Simulation summary

With r2SCAN, we obtain for Sb substituting for Si at the (131) twin boundary in C54 TiSi2 (substituting for Si 3.3 Å from the boundary plane, one solute atom per 0.73 nm², with a the shortest axis and c the longest) (remark: not checked against measurements) a segregation energy from a substitutional site in bulk TiSi2 (negative if bound) of 0.10 eV.